Simulation summary

Q: What does PBE0-D3(BJ)/SMD//B3LYP-D4 give for H3PO4-induced splitting of InCl2(H2O)-PH2 (InP model cluster) at its In–P bond under aqueous conditions (3 further explicit waters, etchant at 1 mol/L, a path on which the metal first binds the new group) (remark: this method missed its lab check; includes the metal's uptake of water; the metal may hold too few waters)?
A: The ΔGPC relative to isolated reactants (T = 25 °C) is 12.6 kJ mol⁻¹.

Task: estimate the r2SCAN+rVV10 result for polar orthorhombic Hf0.5Zr0.5O2 with Si substituting for 6.25% of the cations (clamped to the polar phase's (001) plane at 0% biaxial strain, in its own lowest orientation, one quasi-random Hf15Zr15Si2O64 cell).
Answer: ECN of O 3.0 and mean bond length around O 2.077 Å

Q: What does r2SCAN-D4//ωB97X-D3(BJ) give for the gas-phase dissociative ionization e⁻ + Ga(Me-amd) → Ga + Me-amd⁺ (rearranged) + 2 e⁻ (Me-amd: N,N'-dimethylacetamidinato) (remark: not checked against measurements)?
A: The thermodynamic energy threshold E_thr at 0 K is 11.79 eV.

Q: What does harmonic transition-state theory on rev-vdW-DF2 give for the reaction Ti(N(CH3)2)Cl2* → TiCl2* + N(CH3)2* on Si-terminated C54-TiSi2(111) (remark: this method missed its lab check on barriers)?
A: The lg(k_fwd/s⁻¹) at 200 °C is 8.7, the lg(k_fwd/s⁻¹) at 300 °C is 9.3, the lg(k_fwd/s⁻¹) at 400 °C is 9.8 and the log10 of the reverse rate constant in s⁻¹ at 300 °C, per site at unit coverages is 10.1.